Simulation summary

compound; case; theory; new Cl–Si bond length in the product [Å]
alpha-cristobalite SiO2 (101) surface bearing 4.9 F per square nanometre; ligand transfer F* + SiHCl(CH3)2 → Cl* + SiHF(CH3)2, which hands Cl to a top Si atom (originally bonded to 3 O and 1 F), A = 1.63 nm² per surface cell; r2SCAN+rVV10; 2.01